Calculated properties

* (11-26)-oriented TiMgN2 surface (space group R-3m, No. 166), N termination above MgTi, from the bulk band edges: HSE06 electron affinity 3.70 eV
* MgZnS2 (space group P-4m2), (100) surface, ending in MgS over ZnS, from the bulk band edges: r2SCAN electron affinity 3.00 eV
* (100)-oriented Ca5Si2O11C surface (space group P2_1/c, No. 14), a half layer of Ca termination above O, O, C, 2 O, O, Ca, Si, Ca, 2 O, 2 O, Ca, Si, Ca, O, 2 O, C, O, O, 2 Ca and O, from the bulk band edges: HSE06 electron affinity -1.44 eV
* AlOCl (space group Pmmn), (001) surface, ending in Cl over Al, from the bulk band edges: HSE06 electron affinity 1.42 eV
* (0001)-oriented Mn2Ba2Sb2O surface (space group P6_3/mmc, No. 194), Mn termination above Sb, from the bulk band edges: HSE06 electron affinity 3.54 eV
* (001)-oriented ordered InAs0.5P0.5 surface (space group I-42d, No. 122), a half layer of In termination above AsP, from the bulk band edges: r2SCAN+rVV10 electron affinity 4.26 eV
* (001)-oriented NiV2O6·4H2O surface (space group C2/c, No. 15), H termination above O (out of VO2H2), O, VOH2 (out of VO2H2) and 2 O, from the bulk band edges: HSE06 electron affinity 4.31 eV
* (012)-oriented monoclinic Nb2SrO6 surface, 2 O termination above SrO2, from the bulk band edges: r2SCAN electron affinity 2.99 eV
* (100)-oriented TiSr6O8 surface (space group Fm-3m, No. 225), O termination above Sr4O2, from the bulk band edges: r2SCAN electron affinity 0.20 eV
* Ag5(PO4)Te (space group P4/nmm), (100) surface, ending in 2 Ag over O, from the bulk band edges: r2SCAN electron affinity 4.16 eV
* (310)-oriented Cu2SiSe2S surface (space group Cmc2_1, No. 36), Se (out of SiSe2S) termination above Cu, SiSeS (out of SiSe2S) and Cu, from the bulk band edges: r2SCAN electron affinity 4.03 eV
* (001)-oriented Cu2BaO3 surface (space group Cmmm, No. 65), a half layer of Ba termination above Cu2O3, from the bulk band edges: HSE06 electron affinity -0.23 eV
* (100)-oriented Ga4MnMgSe8 surface (space group P-4, No. 81), Se termination above a half layer of Se and MnGa2, from the bulk band edges: HSE06 electron affinity 4.27 eV
* (001)-oriented Sn2PdRuNb2 surface (space group I-42d, No. 122), Nb2Sn2 termination above RuPd, from the bulk band edges: r2SCAN electron affinity 3.91 eV
* (110)-oriented V2SiO4 surface (space group Fd-3m, No. 227), a half layer of V termination above O, from the bulk band edges: HSE06 electron affinity 1.71 eV
* (001)-oriented SnZn2SiP4 surface (space group I-4, No. 82), a half layer of ZnSn termination above 2 P, from the bulk band edges: HSE06 electron affinity 3.02 eV
* Ba2YAlO5 (space group P21/c), (001) surface, ending in O over O and Ba, from the bulk band edges: HSE06 electron affinity 0.84 eV
* (010)-oriented WZr3N6 surface (space group Cmc2_1, No. 36), 2 N termination above N, from the bulk band edges: r2SCAN electron affinity 4.26 eV
* (010)-oriented Ta2Mg3O8 surface (space group C2/c, No. 15), 2 Mg termination above 2 O, from the bulk band edges: r2SCAN electron affinity 2.10 eV
* (10-1)-oriented Bi2PdSe4O12 surface (space group P2_1/c, No. 14), a half layer of Se2O4 termination above O, Bi, O, SeO, PdO2, SeO, O, Bi, O, Se2O4 and O, from the bulk band edges: HSE06 electron affinity 3.19 eV
* (010)-oriented NiBaO2 surface (space group Cmcm, No. 63), Ba termination above 2 O, from the bulk band edges: r2SCAN+U electron affinity 0.58 eV
* Ba2GeSe2S2 (space group P21/m), (010) surface, ending in Se over Ba2GeS2, from the bulk band edges: r2SCAN+rVV10 electron affinity 3.43 eV
* (10-17)-oriented ordered Mg0.5Zn0.5O surface (space group R-3m, No. 166), a half layer of Zn termination above O, from the bulk band edges: HSE06 electron affinity 1.53 eV
* (01-1)-oriented ordered Hf0.875Ti0.125O2 surface (space group P-1, No. 2), 2 O termination above 2 O and HfTiO2, from the bulk band edges: HSE06 electron affinity 2.69 eV
* (10-10)-oriented 4H-ZnS surface (space group P6_3mc, No. 186), ZnS termination above Zn2S2, from the bulk band edges: r2SCAN electron affinity 3.61 eV; vs experimental value: ZnS (phase not stated): electron affinity 3.82 eV (300 K)
* (101)-oriented chalcopyrite InAgS2 surface, Ag termination above S, from the bulk band edges: r2SCAN electron affinity 5.00 eV
* (112)-oriented CuAg2PS4 surface (space group I-4, No. 82), S termination above Ag2CuP, from the bulk band edges: r2SCAN electron affinity 4.52 eV
* La(H2PO2)3·H2O (space group P-1), (010) surface, ending in half a plane of H over O, from the bulk band edges: r2SCAN+rVV10 electron affinity 2.09 eV
* (10-10)-oriented alpha-AlF3 surface (space group R-3c, No. 167), F termination above AlF, from the bulk band edges: HSE06 electron affinity 2.60 eV
* SrCaSe2 (space group R-3m), (10-14) surface, ending in SrCaSe2 over SrCaSe2, from the bulk band edges: HSE06 electron affinity 2.11 eV
* Ba3Cu2O5 (space group Immm), (112) surface, ending in BaO over Cu, from the bulk band edges: r2SCAN electron affinity 2.22 eV
* (101)-oriented C2H3CuN4S surface (space group P2_1/c, No. 14), H (out of NH) termination above H (out of NH), C (out of CHS), HS (out of CHS), N (out of NH), CuCN, N, N (out of NH) and NH, from the bulk band edges: r2SCAN+rVV10 electron affinity 2.15 eV